GaAs (space group F-43m) doped with 3.4×10²⁰ cm⁻³ Ca occupying 1.56% of the Ga sublattice (periodic dopants in charge state q = 0, undoped lattice parameters from r2SCAN, w/o SOC) was studied in DFT (r2SCAN) (remark: not checked against measurements), where its VBM shift upon doping, with host-core alignment equals 0.042 eV, its spectral weight retained by the valence band edge equals 90 %, its calcium character of the valence band edge equals 2.1 %, its conduction-band shift ΔE_c relative to the undoped crystal, aligned at the host cores equals 0.029 eV, its Bloch character retained by the conduction band edge equals 95 % and its Ca share of the CB edge equals 0.0 %. a single Rh-for-Ti substitution 3.8 Å under the mixed Si–Ti termination of Ti5Si3(0001) was studied in RPBE on rescaled rev-vdW-DF2 geometries (remark: the same calculation in rev-vdW-DF2 missed its lab check on pure metals), where its substitution energy of Rh for Ti relative to bulk Rh and bulk Ti equals -0.23 eV. Within r2SCAN+rVV10 with HSE06 band edges, Ge-site Ir (Ir_Ge) in ordered GeSe0.25S0.75 (P-1) (chemically ordered alloy, 2i lattice site, coordination shell of 2 S and 1 Se with mean radius 2.48 Å) (remark: a charge may not be stable) is found to have a zero-phonon energy for electron capture at a centre of charge 0 of 0.87 eV, a relaxation energy for electron capture in charge state 0 of 0.28 eV, a mean energy of the phonons coupled to electron capture by a center of charge 0 of 22 meV, a lower limit on the Huang–Rhys factor for electron capture by a center of charge 0 of 12.5, a classical electron capture barrier for charge state 0 of 0.32 eV and a 300 K emission peak width (FWHM) for capture of a CBM electron by the 0 charge state of 0.29 eV. Within BEEF-vdW on rev-vdW-DF2 geometries, an ordered monolayer of the amine C4H11N (R-NH2 → RNH2*, R = butyl) on pristine Ag(111) (remark: this kind of calculation missed its lab check; at one density or more, not every molecule is bonded to the surface) is found to have a most stable coverage by energy per molecule (among 3.97, 4.63 and 5.56) of 5.56 molecules/nm². Within r2SCAN on r2SCAN+rVV10 geometries, a C atom (bonded to 2 H, N and C) of intact adsorbed BuNH2 on pristine W(110) (adsorbate coverage of 0.88 per nm²) is found to have a Q_Bader of C (ground state) of 0.33 e, a Bader charge on C in the core-hole state, including the charge of the hole of -0.78 e and a core-hole-induced increase in the adsorbate's Bader electron count (overestimates CT) of 0.42. Within HSE06 on r2SCAN geometries, a Zn atom (bonded to 5 O; 3.46 Å from the defect) at an O vacancy (charge +2; the missing O was bonded to 2 In and 1 Zn; nearest metals In at 2.3 Å, In at 2.5 Å, Zn at 2.8 Å, Ga at 2.9 Å and Ga at 3.0 Å) in amorphous InGaZnO_x (In/Ga/Zn molar ratio 2/1/3) (remark: such values missed their lab check; a learned potential made the glass) is found to have a ⁶⁷Zn C_Q of 17.6 MHz. Within r2SCAN+rVV10//rev-vdW-DF2, *HCOOH → *CHOH + *O on C2H5*-precovered Ru(0001), 4.9 C2H5* nm⁻² (1.02 nm² surface supercell) (remark: the same calculation in rev-vdW-DF2 missed its lab check on clean surfaces' barriers; the layer has a lower arrangement that the search missed; the barrier may be too high, as the path starts above the reactants' lowest state; the search may have missed a lower arrangement of the layer) is found to have a forward activation barrier from the adsorbed reactant of 1.17 eV, an apparent activation barrier, referenced to the gas-phase reactant of 0.28 eV and a TS energy shift, covered minus clean surface, gas-referenced of 0.75 eV. the 1st intermediate of aq. Si-O cleavage by HF (Si(OH)2F-OSiH3, cluster model for SiO2) (4 further explicit waters, etchant at 1 mol/L, associative path; at this point: adduct) was studied in ωB97M-V/SMD//B3LYP-D4, where its bond order (Wiberg) of the Si–O linkage to the departing fragment equals 0.68, its IAO partial charge of the central Si equals 1.95 e and its leaving-oxygen IAO charge equals -1.03 e. Within DFT (r2SCAN), an O atom (bonded to 4 Zn; 3.55 Å from the defect) at an O vacancy with one H 2.7 Å away (charge -1; as H on metal; the missing O was bonded to 4 Zn; the metals nearest to the vacant site are Zn at 1.6 Å, Zn at 1.7 Å, Zn at 1.7 Å, Zn at 2.8 Å and Zn at 3.1 Å) in amorphous In-Zn oxide (In:Zn = 1:5) (remark: such values missed their lab check; a learned potential made the glass; metals trap two of the electrons, and in HSE06 such forms are almost never as stable as charge +1) is found to have a nuclear quadrupole coupling constant C_Q of ¹⁷O of 1.30 MHz and an electric field gradient asymmetry parameter of 0.79. One excess Mo atom in Mo5Si3 (I4/mcm) (on a Si site, having kicked out the Si atom) was studied in DFT (r2SCAN), where its point-defect relaxation volume from a 192-site supercell calculation equals 22.5 Å3 and its shortest defect–Si distance equals 2.48 Å. Within r2SCAN on PBEsol geometries, a random distribution of Ge on the Cu sublattice of Cu (Fm-3m) (defect-to-lattice-site ratio 5.8:100) is found to have a rough proportion of the projected density of states (PDOS) at the Fermi energy due to copper of 95 % and a rough proportion of the projected density of states (PDOS) at the Fermi energy due to germanium of 5 %. Within harmonic transition-state theory on rev-vdW-DF2, the reaction Ir(MeCp)(cod)* → Ir(cod)* + (MeCp)* on Ir(211) precovered with 7.7 O per nm² (1.82 nm² cell, cod: 1,5-cyclooctadiene) (remark: this method missed its lab check on clean surfaces' barriers; may be too fast, as any rise to the separated fragments isn't counted) is found to have a log10 of the reactive sticking coefficient at 300 °C, neglecting site blocking by the layer of 0.0.